Calculated properties

At the TM level, Zr₂Co₂Ni [Immm] (under biaxial strain of -0.8% in the (001) plane) shows a density of states N(E) averaged over approximately E_F ± 0.2 eV of 1.148 states/eV per atom.
At the OFR2 level, Hf₂Co₃Ni₄ [C2/m] shows a density of states N(E) averaged over approximately E_F ± 0.2 eV of 0.864 states/eV per atom, a degree of spin polarisation around E_F of -26.42 % and a largest atomic spin magnetic moment of 1.251 μB.
According to DFT (LDA), V₃Co₄Si [Pmmm] has a density of states N(E) averaged over approximately E_F ± 0.2 eV of 1.418 states/eV per atom, a degree of spin polarisation around E_F of 23.29 % and a largest atomic spin magnetic moment of 1.163 μB.
According to MS-PBEl, Y₂Au₃Si [Pmm2] (+1.5% biaxial strain in (100), no Poisson relaxation) has a density of states N(E) averaged over approximately E_F ± 0.2 eV of 0.427 states/eV per atom.